DFT results

Crystal & System & Method & Remark & Result \\
\hline
(CH$_{3}$)$_{3}$CNH$_{2}$* dissociation to CH$_{3}$C(CH$_{2}$)(CH$_{3}$)NH$_{2}$* + H* at the (0001) surface of ruthenium & - & optB88-vdW//rev-vdW-DF2 & not checked against measurements & reaction energy for separately adsorbed reactants and products -0.15 eV \\
pristine Mo(110) & reaction GaMe3 → C3H8Ga* + H* (by C-H scission; GaMe3 = trimethylgallium) at a full inhibitor layer of (dimethylamino)trimethylsilane (bound by SiMe3(NMe2) → SiC5H14N* + ½ H2; 2.0 per nm²), 1.54 nm² cell & r2SCAN+rVV10 & not checked against measurements; other bonds change too; the inhibitors move aside, over an unknown barrier & reaction energy from the separated reactants to the adsorbed products -2.08 eV \\